First-principles data

Sn$_{4}$AlPt$_{3}$La$_{2}$ (No. 115) by DFT (r2SCAN) => Fermi-level DOS projected onto La 5d orbitals (per eV per La atom) 0.52, Fermi-level DOS projected onto La 4f orbitals (per eV per La atom) 0.10, Fermi-level DOS projected onto Pt 5d orbitals (per eV per Pt atom) 0.18, Fermi-level DOS projected onto Al 3p orbitals (per eV per Al atom) 0.15, Fermi-level DOS projected onto Sn 5s orbitals (per eV per Sn atom) 0.042, Fermi-level DOS projected onto Sn 5p orbitals (per eV per Sn atom) 0.26